{"compound": "Ta2S5", "space_group": "#65", "method": "RPA@r2SCAN", "enthalpy of formation [eV atom⁻¹]": -0.74}
{"compound": "ScNi2Si2", "space_group": "#139", "method": "optPBE-vdW", "enthalpy of formation [eV atom⁻¹]": -0.74}
{"compound": "Li2ThGeSe4", "space_group": "#10", "method": "HSE", "enthalpy of formation [eV atom⁻¹]": -1.28}
{"compound": "TiTa2Nb3N6", "space_group": "#156", "method": "DFT-LDA", "remark": "doubtful: it includes the strain energy of another functional's geometry", "enthalpy of formation [eV atom⁻¹]": -1.57}
{"compound": "La3YRh4", "space_group": "#8", "method": "r²SCAN", "enthalpy of formation [eV atom⁻¹]": -0.78}
{"compound": "HfSnSi2CGe3", "space_group": "#8", "method": "PET-MAD-S 1.6 (machine-learned potential)", "enthalpy of formation [eV atom⁻¹]": 0.22}
{"compound": "ordered Cd0.25Hg0.75Te", "space_group": "#38", "method": "HSE", "enthalpy of formation [eV atom⁻¹]": -0.32}
{"compound": "PbCdSnS3", "space_group": "#156", "method": "MS2", "enthalpy of formation [eV atom⁻¹]": -0.47}